DFT results

TaVCdBr6 (space group No. 8) by DFT-LDA (remark: doubtful: it includes the strain energy of another functional's geometry) → energy of mixing from V2CdBr6 and Ta2CdBr6 in the C2/m structure 32.59 meV/atom
calcium hexafluorotitanate (CaTiF6) (space group No. 148), In-for-Ti substitution (In_Ti), substituted fraction x = 1/4 by PBEsol+U → largest spin moment on one atom 0.123 μB
SrHBr2 (space group No. 6) by GGA-PBEsol → mean electron effective mass 0.55 m_e
La4Pt3Zn (space group No. 25), neutral Pt vacancy (V_Pt) (site 1 of 3), relative to the pure elements, supercell of 32 atoms by r²SCAN → formation energy 2.45 eV
Cd2Hg2ZnTe5 (space group No. 119) by r²SCAN+D3(BJ)-ATM (remark: doubtful: it includes the strain energy of another functional's geometry) → formation energy -0.38 eV/atom
Zn2SiO4 (space group I-42d) by HSE → calculated widest gap near the Fermi level 4.687 eV, calculated gap between filled and empty levels 4.687 eV; vs lab value: Zn2SiO4 (willemite, R-3): band gap 5.4 eV
MgPd7Sb2As2 (space group C2/m) by GGA-PBEsol (remark: doubtful: it relaxed to a cell whose proportions differ from the given one's by over 8%; without LO-TO splitting) → highest zone-center phonon frequency 271 cm-1
cinnabar-type cadmium telluride, Ru-for-Cd substitution (Ru_Cd), substituted fraction x = 1/12 by GGA-PBEsol (remark: doubtful: the moment doesn't fit the electron count, so bands are partly filled on this k-mesh) → net spin moment of the cell 1.888 μB, largest spin moment on one atom 1.161 μB
Ca5Ir3S6O6 (space group P-62m) by r²SCAN → net magnetic moment 0.20 μB/atom
CsMnCrF6 (space group P312) by TASK → largest spin moment on one atom 4.695 μB
TiPt2S5Se (space group P3m1), P substituting for Se, 1 in 4 by PET-OMat-S+D3(BJ) (machine-learned potential) → substitution energy 1.42 eV
Y4CS3 (100) (space group No. 139), 5.4 Å thick film by GGA-PBEsol → density of states within about 0.2 eV of the Fermi level 0.384 states/eV per atom